crystal; space group; case; theory; remark; surface energy per unit area [J m⁻²]
rhombohedral MgLaPt4Al2(11-20) surface; R-3m; 10.7 Å thick film; r2SCAN+rVV10; -; 1.62
tetragonal Rh2NiAl3(1 1 0) surface; P4/mmm; 4.2 Å thick film; HSE; doubtful: it includes the strain energy of another functional's geometry; 2.02
orthorhombic Ti2VSi3(0 1 0) surface; Amm2; 3.7 Å thick film; HSE; doubtful: it includes the strain energy of another functional's geometry; 2.37
orthorhombic Fe5Ir(0 1 0) surface; Cmmm; 8.6 Å thick film; HSE; doubtful: it includes the strain energy of another functional's geometry; 1.97
rhombohedral ordered ZnS0.25Se0.5Te0.25(11-20) surface; R3m; 4.0 Å thick film; rev-vdW-DF2; doubtful: it includes the strain energy of another functional's geometry; 0.34
BaSrPt; F-43m; (110) surface, 21.0 Å film; GGA-PBEsol; -; 0.49
tetragonal Sc3PtNi2(1 0 1) surface; P4/mmm; 12.0 Å thick film; r²SCAN; -; 1.84
Ti2IrSi2; C2/m; (010) surface, 5.8 Å film; r2SCAN+SOC; doubtful: it includes the strain energy of another functional's geometry; 2.41
tetragonal ordered In0.2Al0.8N(1 0 0) surface; I-4; 7.1 Å thick film; r²SCAN; -; 3.55
ZrCuAl; P-62m; (10-10) surface, 5.7 Å film; HSE; doubtful: it includes the strain energy of another functional's geometry; 2.23
TiPtAu; I4mm; (110) surface, 9.4 Å film; LDA; doubtful: it includes the strain energy of another functional's geometry; 2.03
tetragonal VCrFe(1 0 0) surface; P4/nmm; 7.1 Å thick film; PET-OMat-S (machine-learned potential); -; 3.05
tetragonal PbSe2(1 0 0) surface; I4/mcm; 6.4 Å thick film; WC; doubtful: it includes the strain energy of another functional's geometry; 0.40
monoclinic Sc4AuSe3(0 1 0) surface; P2/c; 7.7 Å thick film; HSE; doubtful: it includes the strain energy of another functional's geometry; 1.26
Fe5WSi4; P4/mmm; (110) surface, 5.8 Å film; HSEsol; doubtful: it includes the strain energy of another functional's geometry; 3.06
orthorhombic Ce2Si7(1 1 0) surface; Cmmm; 5.7 Å thick film; MACE-MPA-0 (machine-learned potential); -; 0.98
Ba2Rh; P-3m1; (11-20) surface, 11.1 Å film; PET-OMAD-S (machine-learned potential); -; 0.22
MnRuCoGa; F-43m; (110) surface, 8.2 Å film; HSE; doubtful: it includes the strain energy of another functional's geometry; 1.43
tetragonal BaMg2Bi2(1 0 1) surface; I4/mmm; 8.8 Å thick film; HSE; -; 0.45
orthorhombic Ti2Ta2Zn(0 1 0) surface; Fmmm; 8.7 Å thick film; GGA-PBEsol; -; 2.04
orthorhombic Ni2AuZn(1 0 0) surface; Pmmn; 6.4 Å thick film; GGA-PBEsol; -; 1.62
tetragonal Nb5Ir4Rh(1 0 1) surface; P4/mmm; 11.2 Å thick film; HSE; doubtful: it includes the strain energy of another functional's geometry; 2.83
monoclinic PtPd5(1 0 0) surface; C2/m; 9.0 Å thick film; r2SCAN+SOC; doubtful: it includes the strain energy of another functional's geometry; 1.56
Ag4Cu; C2/c; (001) surface, 6.9 Å film; HSE; doubtful: it includes the strain energy of another functional's geometry; 0.82